Calculated properties

Compound & Space group & Functional & Remark & Enthalpy of formation [eV per atom] \\
\hline
monoclinic Na2Li2MgZnTe4 & No. 8 & HSE06 & - & -1.0 \\
NiPS & Pca21 & PBEsol & - & -0.5 \\
monoclinic WSe3O12 & No. 5 & RPA@r2SCAN & - & -0.6 \\
cubic ZrFePd4 & No. 216 & PET-OMat-S (machine-learned potential) & - & -0.2 \\
NbMo & P4/nmm & HSE06 & doubtful: it includes the strain energy of another functional's geometry & -0.1 \\
CsF2 & I4/mmm & r2SCAN+SOC & - & -1.9 \\
LaGaAl2O6 & P-1 & PBEsol & - & -2.9 \\
RePt3Fe4 & Fmm2 & PET-OMat-S (machine-learned potential) & not the ground state & -0.1 \\
ZnPb2SnSe2S2 & P21/m & r2SCAN & doubtful: it includes the strain energy of another functional's geometry & -0.6 \\
Sc2ZrO & P63/mmc & r2SCAN+D3(BJ) & - & -1.6 \\
K2OsO2F4 & C2/m & PBEsol & - & -2.1 \\
cubic RhZnSn & No. 216 & LDA & doubtful: it includes the strain energy of another functional's geometry & -0.3 \\